compound	space group	system	theory	remark	result
K2MgHfO4	C2/m	+2% uniaxial strain along [001], other dimensions held	DFT (PBEsol)	-	mean distance to the nearest neighbour 2.249 Å; shortest distance from K to its first shell of neighbours 2.671 Å; longest distance from K to its first shell of neighbours 2.730 Å
CoPd3Si8	Pmmm, No. 47	-	RPBE	-	density of states within about 0.4 eV of the Fermi level 0.248 states/eV per atom
Pb2ZrTiO6	P4/mmm	-	DFT (PBEsol)	doubtful	electron effective mass 0.75 electron masses
ordered Sn0.2Si0.3Ge0.5	I-4m2, No. 119	+2.4% isotropic strain within the (001) plane	MACE-MPA-0 (machine-learned potential)	-	volume 24.8 Å³ per atom
MgGa2P2	R-3m, No. 166	-	DFT-LDA	-	volume 18.6 Å³ per atom
Li2AuCl3	P-3m1, No. 164	-	HSE06 hybrid DFT	-	computed band gap 2.92 eV
Ge2STe	P4/mmm	-	optB88-vdW	-	computed band gap 0.00 eV
Hf3SnS8	P-3m1	+1% biaxial strain in the (0001) plane	PBE+D3(BJ)	-	strain normal to the (0001) plane -0.477 %